Calculated properties

Compound; Symmetry; Theory; Result; experiment
Hg3BeSe4; I-42m; hybrid DFT (HSE06); "calculated lowest direct bandgap 0.80 eV; calculated fundamental gap including spin–orbit effects 0.67 eV"; -
cadmium fluorosulfate; P-3, no. 147; hybrid DFT (HSE06); "calculated lowest direct bandgap 7.38 eV; calculated fundamental gap including spin–orbit effects 6.55 eV"; -
InSbTe3; R3m, no. 160; hybrid DFT (HSE06); "calculated lowest direct bandgap 0.86 eV; calculated fundamental gap including spin–orbit effects 0.13 eV"; -
stibioclaudetite (SbAsO3); -; HSE06+D3; "calculated lowest direct bandgap 4.56 eV; calculated fundamental gap including spin–orbit effects 4.43 eV; calculated density 5.24 g/cc; formation energy ΔE_cp relative to the most competing phases -13 meV/atom"; -
In3AsP2; Cc, no. 9; hybrid DFT (HSE06); "calculated lowest direct bandgap 1.02 eV; calculated fundamental gap including spin–orbit effects 0.95 eV; calculated density 5.01 g/cc; formation energy ΔE_cp relative to the most competing phases 4 meV/atom"; -
scandium pyrogermanate; Fd-3m, no. 227; hybrid DFT (HSE06); "calculated lowest direct bandgap 5.74 eV; calculated fundamental gap including spin–orbit effects 5.63 eV; calculated density 5.23 g/cc; formation energy ΔE_cp relative to the most competing phases 20 meV/atom"; -
AlCu2BSe4; I-4, no. 82; hybrid DFT (HSE06); "calculated lowest direct bandgap 2.65 eV; calculated fundamental gap including spin–orbit effects 2.60 eV"; -
CuPt-ordered InGaP2; R3m; hybrid DFT (HSE06); "calculated lowest direct bandgap 1.48 eV; calculated fundamental gap including spin–orbit effects 1.45 eV; calculated density 4.45 g/cc; formation energy ΔE_cp relative to the most competing phases 40 meV/atom"; band gap = 1.8 eV (CuPt-ordered, 298 K, approximate, spontaneously ordered sample), band gap = 1.85 eV (CuPt-ordered, 298 K, ordered alloy, smallest gap observed)
Ga5CuSe8; C2, no. 5; hybrid DFT (HSE06); "calculated lowest direct bandgap 1.35 eV; calculated fundamental gap including spin–orbit effects 1.30 eV"; -
Hg2CuBSe4; I-4, no. 82; HSEsol; "calculated lowest direct bandgap 0.79 eV; calculated fundamental gap including spin–orbit effects 0.69 eV; calculated density 7.56 g/cc; formation energy ΔE_cp relative to the most competing phases 23 meV/atom"; -
HgMg2S3; Fdd2, no. 43; hybrid DFT (HSE06); "calculated lowest direct bandgap 2.75 eV; calculated fundamental gap including spin–orbit effects 2.74 eV; calculated density 4.04 g/cc; formation energy ΔE_cp relative to the most competing phases 15 meV/atom"; -
Ga4Sb3As; I-42m, no. 121; hybrid DFT (HSE06); "calculated lowest direct bandgap 0.88 eV; calculated fundamental gap including spin–orbit effects 0.66 eV"; GaAs0.25Sb0.75 (alloy, F-43m): band gap = 0.68 eV (polycrystal, 300 K, optical)
Cd3TeS2; Cmc21; hybrid DFT (HSE06); "calculated lowest direct bandgap 1.95 eV; calculated fundamental gap including spin–orbit effects 1.80 eV"; -
PdLi2F6; P4_2/mnm, no. 136; hybrid DFT (HSE06); "calculated lowest direct bandgap 4.29 eV; calculated fundamental gap including spin–orbit effects 4.29 eV"; -
Te3SeO8; P-1, no. 2; HSE06+D3; "calculated lowest direct bandgap 4.06 eV; calculated fundamental gap including spin–orbit effects 3.93 eV; calculated density 5.67 g/cc; formation energy ΔE_cp relative to the most competing phases -3 meV/atom"; -
AlCdAsSe; R3m, no. 160; HSE06+D3; "calculated lowest direct bandgap 2.16 eV; calculated density 4.98 g/cc; formation energy ΔE_cp relative to the most competing phases 13 meV/atom"; -